Q: What does DFT (r2SCAN) give for MnBr2 (P-31m, No. 162)?
A: The formation energy is -1.18 eV per atom.
Experimentally, MnBr2 (trigonal, P-3m1) has a formation enthalpy of -379 kJ/mol (298 K).

Task: estimate the DFT-PBE result for NbWNi2B2 (Pmn21, No. 31).
Answer: magnetic moment 0.00 μB/atom

Q: What does optB86b-vdW give for Cs2PdBr6 (P-3m1, No. 164)?
A: The density ρ is 4.76 g/cm^3 and the decomposition energy (negative if stable) is 48 meV atom⁻¹.

Q: What does r²SCAN+rVV10 give for NaSbO2(OH)2 (Pnc2, No. 30)?
A: The density ρ is 4.48 g/cm^3, the decomposition energy (negative if stable) is 12 meV atom⁻¹ and the E_coh per atom is 4.04 eV per atom.

Q: What does hybrid DFT (HSE06) give for LiBePO4 (I-4, No. 82)?
A: The formation energy is -2.60 eV per atom.

Task: estimate the an optimally tuned hybrid (PBE-based, with a spin-orbit correction) result for hafnon (HfSiO4).
Answer: theoretical optimally tuned hybrid-functional separation between the lowest direct gap and the fundamental gap 0.40 eV

Q: What does DFT (r2SCAN) give for CaBe2Ge2-type SrPd2Sb2?
A: The compression modulus is 84 GPa.

Q: What does DFT-PBEsol give for Ba3Tm4O9 (R3, No. 146) (remark: 4f moments left out)?
A: The magnetic moment is 0.00 μB/atom.

Q: What does r²SCAN+U give for MnAs2O5 (P1)?
A: The largest atom-resolved magnetic moment is 4.23 μB, the μ_0M is 0.00 T and the lowest energy among non-FM spin configurations, referenced to FM is -59 meV per magnetic atom.

Task: estimate the DFT (r2SCAN) result for Ag2TcBr6 (Fm-3m, No. 225).
Answer: average volume per atom 28.0 Å³/atom

Task: estimate the r²SCAN+rVV10 result for Mg8O7(OH)2 (P-1).
Answer: modulus of rigidity (G) 99 GPa and Young's modulus E 240 GPa

Task: estimate the r²SCAN+U+rVV10 result for MnGa2Cl8 (C2/m, No. 12).
Answer: magnetic moment 0.00 μB/atom